EuHfIr₂Pt₄ in I4/mmm | r2SCAN meta-GGA | E_f: -0.69 eV per atom
CsKIBr in C2/m | DFT (PBE) | E_f: -1.62 eV per atom
Cs4AgHgO4 in Cmmm | r2SCAN meta-GGA | E_f: -1.02 eV per atom
YPt3Ga2 in P6/mmm | r2SCAN meta-GGA | E_f: -0.97 eV per atom
Y3Pd4Ge4 in Immm | r2SCAN meta-GGA | E_f: -0.96 eV per atom
Li3NiGa2 in I41/amd | r2SCAN meta-GGA | E_f: -0.32 eV per atom
P₂NBr₇ in C2 | r2SCAN+D4 | E_f: -0.35 eV per atom
Hg₂B₆O₁₁ in P1 | DFT (PBE) | E_f: -1.94 eV per atom
Cs3NaPb4 in Cmcm | r2SCAN meta-GGA | E_f: -0.40 eV per atom
CaBeF4 in P6422 | DFT (PBE) | E_f: -3.59 eV per atom
RaAgSeF in Cmme | HSE06 hybrid DFT | E_f: -2.10 eV per atom
MnB₂O₄ in Pbcn | r2SCAN+U | E_f: -2.48 eV per atom
TaRh2B2 in P31, no spin | DFT (PBE) | E_f: -0.26 eV per atom
TaON in Pca2₁, nonmagnetic calculation | DFT (PBE) | E_f: -1.84 eV per atom
NaLi3Si4 in Cc | DFT (PBE) | E_f: -0.10 eV per atom
PbZrF₆ in Cmme | r2SCAN+rVV10 | E_f: -3.56 eV per atom
Tl2Hg3Se3S in P-1 | HSE06+D3 | E_f: -0.32 eV per atom
CoTcCl6 in R-3 | r2SCAN+U | E_f: -0.96 eV per atom
ScMg₅Cu₃ in C222 | r2SCAN meta-GGA | E_f: -0.10 eV per atom
HSBr in P2₁ | r2SCAN+D4 | E_f: -0.05 eV per atom
EuBe3O4 in P-62c | r2SCAN meta-GGA | E_f: -2.97 eV per atom
Cs₂CrSnCl₆ in I4/mmm | HSE06 hybrid DFT | E_f: -1.63 eV per atom
Na₂TeO₃ in P2₁ | r2SCAN meta-GGA | E_f: -1.61 eV per atom [experiment: Na2TeO3 (P21/c): formation enthalpy = -1003 kJ/mol]
Cu₃Mn₂O₄F₂ in P1̄ | r2SCAN+rVV10 | E_f: -1.56 eV per atom
KCrIrAs₂ in I4̄m2 | r2SCAN meta-GGA | E_f: -0.50 eV per atom
NaMnSb in Pnma | r2SCAN+rVV10 | E_f: -0.45 eV per atom
LiV₂O₅ in Cm | r2SCAN+U | E_f: -2.43 eV per atom
Ni2Sc3B2N3 in I4/mmm | r2SCAN meta-GGA | E_f: -1.41 eV per atom
cubic MgO₂ | r2SCANh | E_f: -1.87 eV per atom [experiment: formation enthalpy = -148.9 kcal/mol (298 K)]
NaNiO₂ in Pmmn | r2SCAN meta-GGA | E_f: -1.40 eV per atom
K₃LiSiO₄ in C2 | r2SCAN meta-GGA | E_f: -2.31 eV per atom
MgNi₃H in Pm3̄m | r2SCAN meta-GGA | E_f: -0.11 eV per atom